Calculated properties

When a Si atom (bonded to N and 3 C; one of 2 alike) of intact adsorbed SiMe3(NHSiMe3) on Ru(0001) surface with a 1/4 ML p(2×2) oxygen adlayer in hcp hollow sites (coverage 0.99 per nm²) is calculated with r²SCAN ΔSCF on r²SCAN+rVV10 geometries (remark: not checked against measurements), the initial-state part of the Si 2p3/2 shift (relative to Si bonded to N and 3 C in gaseous SiMe3(NHSiMe3), after adding the adsorbate-free surface's work function) is 1.28 eV.

We ran r²SCAN ΔSCF on r²SCAN+rVV10 geometries on a Si atom (bonded to N and 3 C) of intact adsorbed SiMe3(NMe2) on bare, distorted (100) surface of cubic TaN (coverage 0.65 per nm²) (remark: not checked against measurements; the thin slab distorts; the surface is metastable, as it has a lower form; the slab is probably too thin, so it may be 0.4 eV off; at best metastable, as a reacted form is lower) and found that its initial-state part of the Si 2p3/2 shift (relative to Si bonded to N and 3 C in gaseous SiMe3(NMe2), after adding the adsorbate-free surface's work function) is 1.77 eV.

We ran r²SCAN ΔSCF on r²SCAN+rVV10 geometries on a Si atom (bonded to 3 C and N) of intact adsorbed SiMe3(NMe2) on bare (010) surface of NiSi (space group Pnma, b < a and b < c) (coverage 0.89 per nm²) (remark: its lab check passed, but had no case like this; the thin slab distorts; the surface is metastable, as it has a lower form) and found that its initial-state part of the Si 2p3/2 shift (relative to the substrate's own line) is 0.44 eV.

We ran r²SCAN ΔSCF on r²SCAN+rVV10 geometries on a Si atom (in C3H9Si; bonded to 3 C, and to O of the surface) of the adsorbed product of the step SiMe3(NMe2) → SiMe3* + NMe2* on bare h-La2O3(0001) (coverage 0.83 per nm²) (remark: not checked against measurements; the product may have lower forms) and found that its initial-state part of the Si 2p3/2 shift (relative to Si bonded to N and 3 C in gaseous SiMe3(NMe2)) is 0.55 eV.

When a Si atom (bonded to 4 C) of intact adsorbed SiMe4 on bare RuAl(110) (coverage 1.00 per nm²) is calculated with r²SCAN ΔSCF on r²SCAN+rVV10 geometries (remark: not checked against measurements), the initial-state part of the Si 2p3/2 shift (relative to Si bonded to 4 C in gaseous SiMe4, after adding the adsorbate-free surface's work function) is 1.00 eV.

When a Si atom (bonded to O and 3 C) of intact adsorbed SiMe3(OMe) on clean CoSi2(111) surface with Si–Co–Si trilayer termination (coverage 0.91 per nm²) is calculated with r²SCAN ΔSCF on r²SCAN+rVV10 geometries (remark: not checked against measurements), the initial-state part of the Si 2p3/2 shift (relative to Si bonded to O and 3 C in gaseous SiMe3(OMe), after adding the adsorbate-free surface's work function) is 2.25 eV.

We ran r²SCAN ΔSCF on r²SCAN+rVV10 geometries on a Si atom (bonded to 2 N and 2 C) of intact adsorbed SiMe2(NMe2)2 on bare Cu(111) (coverage 1.14 per nm²) (remark: not checked against measurements) and found that its initial-state part of the Si 2p3/2 shift (relative to Si bonded to 2 N and 2 C in gaseous SiMe2(NMe2)2, after adding the adsorbate-free surface's work function) is 2.44 eV.